Computed values

FrZnI3 [Cmc21]; r²SCAN+rVV10; hull distance: 0.0 meV per atom; density ρ: 5.24 g/cm3; DFT+SOC formation energy: -1.121 eV/atom
B4LaO12Y3 [R32]; r2SCAN; hull distance: 45 meV per atom; cohesive energy E_c: 7.08 eV/atom; density ρ: 4.19 g/cm3